DFT results

formula  system  theory  remark  result
regular Ge-O bond near the interface of GeO₂ on Ge(001)  1.4 Å into the amorphous GeO2 from interface 1, total charge 0, reaction: among the atoms of Ge-O + H2O, a step that breaks Ge-O and O-H and forms Ge-O and O-H  RPBE  one path at one site in one model; not checked against measurements  ΔEIS vs. neutral site + H₂O(g) 0.34 eV; energy of the final state with respect to the neutral site plus free H₂O 0.80 eV
O vacancy close to the SiO₂/Al₀.₂₅Ga₀.₇₅N interface for the two polar orientations of Al₀.₂₅Ga₀.₇₅N  1.1 Å into the amorphous SiO2 from interface 2, the N face, (000-1), of Al0.25Ga0.75N against SiO2, total charge 0, reaction: Si-Si + H2O → Si-OH + H-Si  HISS  one path at one site in one model; the bonds that change differ from those named; an end point may not be fully relaxed; the reactants have a lower arrangement; not checked against measurements  ΔEIS vs. neutral site + H₂O(g) -0.23 eV